Within r2SCAN, MoN2 in P63/mmc is found to have an electron effective mass of 1.20 electron masses.